DFT results

MS1 predicts that vanadium nitride (VN₄) in P1̄, no. 2 (remark: not the ground state) has a density of states within about 0.2 eV of the Fermi level of 0.219 states/eV per atom, a spin polarisation near the Fermi level of 5.37 % and a largest spin moment on one atom of 2.153 μB.
DFT-r2SCAN gives cesium rhenium hydride (Cs₃ReH₆) in Fm3̄m, no. 225 a density of states within about 0.2 eV of the Fermi level of 0.635 states/eV per atom, a spin polarisation near the Fermi level of -100 % and a largest spin moment on one atom of 1.942 μB.
DFT-PBEsol predicts that bismuth ruthenium aluminum oxide (Bi₂RuAlO₆) in R3̄, no. 148 (+1% equibiaxial strain in (0001)) has a density of states within about 0.2 eV of the Fermi level of 0.445 states/eV per atom, a spin polarisation near the Fermi level of -87.50 %, a largest spin moment on one atom of 0.724 μB, an energy relative to the unstrained cell of 2.612 meV/atom and a mean in-plane stress, positive in tension of 3.865 GPa.
DFT-PBEsol gives strontium nickel ruthenium germanide (SrNiRuGe₂) in I4̄m2, no. 119 (+1.6% biaxial strain in (100), no Poisson relaxation) a density of states within about 0.2 eV of the Fermi level of 0.396 states/eV per atom, an energy relative to the unstrained cell of 5.111 meV/atom and a mean in-plane stress, positive in tension of 2.888 GPa.
DFT-PBEsol gives yttrium nickel aluminum germanide (Y₂Ni₄AlGe₃) in P4̄m2, no. 115 (+1.5% strain applied along the [100] axis) a density of states within about 0.2 eV of the Fermi level of 0.604 states/eV per atom, an energy relative to the unstrained cell of 1.667 meV/atom and a uniaxial stress, positive in tension of 2.136 GPa.
MS2 predicts that a 2D sheet of niobium sulfide (NbS₂) (+1% in-plane uniaxial strain perpendicular to the shortest lattice vector) has a density of states within about 0.2 eV of the Fermi level of 0.636 states/eV per atom.
optB88-vdW predicts that Hf₂TaSSe₅ in Cm, no. 8 has a density of states within about 0.2 eV of the Fermi level of 0.348 states/eV per atom.
DFT-PBEsol gives Ta7Mo in I4/mmm (+1.5% biaxial strain in the (001) plane, other dimensions held) a density of states within about 0.2 eV of the Fermi level of 1.216 states/eV per atom, an energy relative to the unstrained cell of 11.08 meV/atom and a mean in-plane stress, positive in tension of 6.606 GPa.
DFT-HSE06 predicts that magnesium silver arsenide (MgAg₄As₂) in R3̄m, no. 166 has a density of states within about 0.2 eV of the Fermi level of 0.066 states/eV per atom.
DFT-r2SCAN predicts that tantalum boride (Ta₂B) in I4/mcm, no. 140 has a density of states within about 0.2 eV of the Fermi level of 0.422 states/eV per atom.
DFT-r2SCAN predicts that ordered PbHgSe₀.₅Te₁.₅ in R3̄m, no. 166 has a density of states within about 0.2 eV of the Fermi level of 0.206 states/eV per atom.
DFT-r2SCAN predicts that Al₂V₃Mo₂ intermetallic in C2/m, no. 12 (lattice fixed to that of Hf₂V₃Mo₂) has a density of states within about 0.2 eV of the Fermi level of 0.733 states/eV per atom.
DFT-PBEsol gives Ga₂InP₂Sb in Imm2, no. 44 (+1.5% equibiaxial strain in (010)) a density of states within about 0.2 eV of the Fermi level of 0.019 states/eV per atom, an energy relative to the unstrained cell of 4.278 meV/atom and a mean in-plane stress, positive in tension of 1.939 GPa.
DFT-PBEsol predicts that Sc2AsSb in R-3m (+1.5% biaxial strain in the (10-10) plane) has a density of states within about 0.2 eV of the Fermi level of 0.209 states/eV per atom, a mean Fermi velocity of 6.444 10⁵ m/s, an energy relative to the unstrained cell of 4.052 meV/atom and a mean in-plane stress, positive in tension of 1.949 GPa.
DFT-PBEsol predicts that Pt₅Cu₃ intermetallic in R3̄m, no. 166 (remark: doubtful) has a density of states within about 0.2 eV of the Fermi level of 0.620 states/eV per atom.
HISS predicts that ordered TaRuSi₀.₅Ge₀.₅ in Pm, no. 6 has a density of states within about 0.2 eV of the Fermi level of 0.405 states/eV per atom.
r²SCAN+SOC predicts that yttrium hafnium nitride (Y₂Hf₃N₄) in P3̄m1, no. 164 (lattice fixed to that of Sc₂Hf₃N₄) (remark: doubtful) has a density of states within about 0.2 eV of the Fermi level of 0.290 states/eV per atom.
DFT (LDA) gives hafnium chromium nitride (Hf₃CrN₄) in R3̄m, no. 166 a density of states within about 0.2 eV of the Fermi level of 0.272 states/eV per atom, a spin polarisation near the Fermi level of -28.10 % and a largest spin moment on one atom of 1.694 μB.
SCAN predicts that ZrNbSi₂Bi₂ in P4mm, no. 99 (-1.2% strain applied along the [001] axis) (remark: doubtful) has a density of states within about 0.2 eV of the Fermi level of 0.315 states/eV per atom.
DFT-r2SCAN predicts that Sc₂PtCu₂ intermetallic in I4/mmm, no. 139 (-2.4% strain applied along the [110] axis) has a density of states within about 0.2 eV of the Fermi level of 0.361 states/eV per atom, an energy relative to the unstrained cell of 5.501 meV/atom and a uniaxial stress, positive in tension of -4.528 GPa.
PBEsol+SOC gives MnCoSn in I4mm a density of states within about 0.2 eV of the Fermi level of 1.024 states/eV per atom, a largest spin moment on one atom of 3.109 μB and a largest orbital moment on one atom, in size of 0.072 μB.
SCAN predicts that PdAu₃Ga₆ intermetallic in P3m1, no. 156 has a density of states within about 0.2 eV of the Fermi level of 0.291 states/eV per atom.
r²SCAN+SOC predicts that Mo4TaN4 in I4/m has a density of states within about 0.2 eV of the Fermi level of 0.286 states/eV per atom.
LAK gives Pt₂TiS₂Se₄ in P3̄m1, no. 164 (-1% equibiaxial strain in (0001)) a density of states within about 0.2 eV of the Fermi level of 0.219 states/eV per atom.
DFT-PBEsol gives calcium cobalt germanide (CaCoGe) in P4/nmm, no. 129 (at p = 3 GPa) a density of states within about 0.2 eV of the Fermi level of 0.707 states/eV per atom.
DFT (LDA) gives Zr4AsSe5 in C2/m a density of states within about 0.2 eV of the Fermi level of 0.420 states/eV per atom.
DFT-PBEsol gives HgLi₂AcBi₂ intermetallic in P3̄m1, no. 164 a density of states within about 0.2 eV of the Fermi level of 0.396 states/eV per atom.
DFT-r2SCAN gives tin sulfide (Sn₂S₃) in C2/m, no. 12 a density of states within about 0.2 eV of the Fermi level of 0.414 states/eV per atom.
DFT-HSE06 predicts that barium gold antimonide (BaAu₄Sb₂) in R3̄m, no. 166 (lattice fixed to that of SrAu₄Sb₂) has a density of states within about 0.2 eV of the Fermi level of 0.178 states/eV per atom.
WC gives ScAl₂Ga₆ intermetallic in P6/mmm, no. 191 (remark: doubtful: the k-mesh, or the interpolation on it, may be too coarse) a density of states within about 0.2 eV of the Fermi level of 0.408 states/eV per atom.
DFT-HSE06 predicts that ScAg5 in C2/m (+2% biaxial strain in the (010) plane, other dimensions held) has a density of states within about 0.2 eV of the Fermi level of 0.409 states/eV per atom, an energy relative to the unstrained cell of 7.487 meV/atom and a mean in-plane stress, positive in tension of 3.098 GPa.
HSEsol predicts that Ta₅VCr₂ intermetallic in I4/mmm, no. 139 (+1.5% equibiaxial strain in (110)) has a density of states within about 0.2 eV of the Fermi level of 0.861 states/eV per atom, an energy relative to the unstrained cell of 5.997 meV/atom and a mean in-plane stress, positive in tension of 4.590 GPa.